Q: What does r2SCAN+rVV10 give for C4N5S3 (P-1, #2)?
A: The compression modulus is 15 GPa.